Calculated properties

[r2SCAN ΔSCF on r2SCAN+rVV10 geometries] bare monoclinic HfO2(-111), F atom (bonded to Cl) of intact adsorbed ClF3, coverage 0.76 per nm² (remark: its lab check passed, but had no case like this; at best metastable, as a reacted form is lower; less sure, as electrons probably drifted into a level that the hole pulls down): core-level F 1s binding energy (from the vacuum level of the adsorbate-free surface, calibrated to one measured line) = 689.56 eV